DFT results

| Crystal | Symmetry | System | Functional | Shortest W-Cu interatomic distance [angstrom] | off-centre shift of tungsten relative to its lattice site [angstrom] |
|---|---|---|---|---|---|
| Cu | No. 225 | Al-W complex formed by replacing two Cu atoms with one Al and one W, 108-site supercell, pair separation 3.55 Å, lattice-site separation 3.57 Å, 4 common host neighbors | r2SCAN | 2.57 | 0.01 |